| crystal | symmetry | functional | result |
|---|---|---|---|
| monoclinic BaP$_2$ | C2/m | r²SCAN+rVV10 | shortest P–P distance 2.09 angstrom; shortest Ba–P distance 3.16 angstrom |
| triclinic C$_{26}$H$_{18}$I$_2$N$_2$Pd | P$\bar{1}$ | r²SCAN+rVV10 | shortest H–C distance 1.08 angstrom; shortest N–C distance 1.35 angstrom; shortest C–C distance 1.37 angstrom; shortest N–Pd distance 2.05 angstrom; shortest Pd–I distance 2.64 angstrom |
| tetragonal TaRu | P4/mmm | r2SCAN meta-GGA | shortest Ta–Ru distance 2.74 angstrom |
| monoclinic Ba$_2$Pt$_6$GaSb | C2/m | r2SCAN meta-GGA | shortest Pt–Ga distance 2.54 angstrom; shortest Pt–Sb distance 2.63 angstrom; shortest Ba–Pt distance 3.24 angstrom |
| Y2MgF8 | C2/m | r2SCAN meta-GGA | shortest Mg–F distance 1.89 angstrom; shortest Y–F distance 2.10 angstrom |
| tetragonal LaZnSi$_2$ | I4$_1$/amd | r2SCAN meta-GGA | shortest Si–Si distance 2.33 angstrom; shortest Zn–Si distance 2.62 angstrom; shortest La–Si distance 3.17 angstrom |
| tetragonal ordered AuIn$_{0.5}$Ga$_{1.5}$ | P$\bar{4}$m2 | r2SCAN meta-GGA | shortest Au–Ga distance 2.64 angstrom; shortest Au–In distance 2.76 angstrom |
| RaFe2OS2 | Pmmn | r2SCAN meta-GGA | shortest Fe–O distance 1.86 angstrom; shortest Fe–S distance 2.30 angstrom; shortest Ra–O distance 2.73 angstrom |
| hexagonal Ti$_3$Ni$_3$Pd | P6$_3$/m | r2SCAN meta-GGA | shortest Ti–Ni distance 2.37 angstrom; shortest Ti–Pd distance 2.71 angstrom |
| hexagonal Sc$_3$Zr$_3$MnAs$_2$ | P$\bar{6}$2m | r2SCAN meta-GGA | shortest Zr–Mn distance 2.65 angstrom; shortest Zr–As distance 2.85 angstrom; shortest Sc–As distance 2.96 angstrom |
| NaTlGa2Te4 | I422 | r²SCAN+rVV10 | shortest Ga–Te distance 2.65 angstrom; shortest Na–Tl distance 3.42 angstrom |
| trigonal Hf$_{10}$Si$_7$ | P$\bar{3}$1m | r2SCAN meta-GGA | shortest Hf–Si distance 2.56 angstrom; shortest Hf–Hf distance 2.79 angstrom |